copper monochloride (CuCl), isolated sheet / HSE06 / calculated smallest direct gap: 3.324 eV
TiZrN$_{2}$ in P4/mmm, #123, (001) in-plane biaxial strain of -2.4% / PBEsol / density of states within about 0.2 eV of the Fermi level: 0.392 states/eV per atom / mean Fermi velocity: 7.603 10⁵ m/s / energy relative to the unstrained cell: 29.07 meV/atom / mean in-plane stress, positive in tension: -19.04 GPa
SnGa$_{2}$Co$_{6}$Mn$_{3}$ in P-3m1, #164, uniaxial ε_[0001] = -3.6%, ε$_{⊥}$ = 0 / PBEsol (remark: doubtful) / energy relative to the unstrained cell: 20.88 meV/atom
smithsonite (zinc(II) carbonate) / GLLB-SC / calculated smallest direct gap: 7.156 eV